First-principles data

A substitutional Ru impurity at the Sn site (Ru_Sn) in cassiterite (SnO₂) (net spin 3 μB at charge +1 and 2 μB at charge 0) was studied in HISS (remark: such barriers missed their lab check, and real ones can be far lower), where its classical barrier for electron capture at charge state +1 (configuration-coordinate diagram) equals 0.80 eV, its non-radiative electron-capture barrier by Marcus theory, starting from charge state +1 equals 0.84 eV, its classical barrier to hole trapping by the defect in charge state 0, from configuration-coordinate curves equals 0.30 eV and its Marcus-theory energy barrier to hole capture, initial charge 0 equals 0.27 eV.

The P–P complex (P_Si–P_Si) in β-Si₃N₄ (net spin 0 μB at charge +2 and 1 μB at charge +1) was studied in r2SCAN meta-GGA (remark: one charge is never the lowest (negative U); the pair isn't bound at some charges; such barriers missed their lab check, and real ones can be far lower), where its classical barrier to hole trapping by the defect in charge state +1, from configuration-coordinate curves equals 0.11 eV and its Marcus-theory energy barrier to hole capture, initial charge +1 equals 0.27 eV.